{"compound": "manganese monoantimonide", "space_group": "#51", "method": "r²SCAN", "states at the Fermi level [per eV per atom]": 0.47}